PBEsol run on Ag1 Ge1 O5 Ta1 in C2/c, #15, magnesium substitutional on silver, 1 out of 4 finished: energy of substitution = -3.15 eV
HSE06 run on Mg15PTe16 in R3m finished: lattice parameter a = 18.24 angstrom, unit-cell edge length c = 11.26 angstrom